Computed values

SevenNet-l3i5 (machine-learned potential) predicts that a (110) slab of CoRuY2 (Fm-3m) (9.4 Å slab) has an E_surf of 0.94 J/m².